With LAK on r2SCAN geometries, we obtain for an O atom (bonded to 2 Ga and 1 Zn; 2.69 Å from the defect) at an O vacancy (charge +2; the missing O was bonded to 1 In, 1 Ga and 2 Zn; nearest metals Zn at 2.1 Å, Zn at 2.2 Å, Ga at 2.2 Å, In at 2.3 Å and Ga at 2.9 Å) in amorphous InGaZnO4 (cooled at 3 K/ps) (remark: such values missed their lab check; a learned potential made the glass) a ¹⁷O quadrupolar coupling constant C_Q of 4.62 MHz.